monoclinic Mg2Zn3S5 (Cm, monoclinic), neutral antisite Mg on the Zn sublattice (site 3 of 3), 30-site supercell, all Δμ = 0 relative to the elemental phases / DFT-PBEsol / defect formation energy -1.18 eV